Formula & Symmetry & Method & Remark & Result \\
\hline
ZrMo₂N & P4/nmm & PET-OMAD-S (machine-learned potential) & without LO-TO splitting & top zone-centre optical mode 551 cm⁻¹ \\
YSbO₄ & Cmmm & DFT (LDA) & - & formation energy per atom -2.7 eV/atom \\